a-InGaZnO4 obtained at a quenching rate of 3 K ps⁻¹, In atom (bonded to 5 O at 2.04 to 2.28 Å), no defects, quench #5
functional: r2SCAN
remark: such values missed their lab check, which had only other elements; a learned potential made the glass
quadrupole coupling C_Q of ¹¹⁵In: -224 MHz
field-gradient asymmetry η: 0.77